Formula, Space group, Method, Atomic volume [A^3/atom]
ZrTiSe₂S₂, Cmmm, PBEsol, 22.2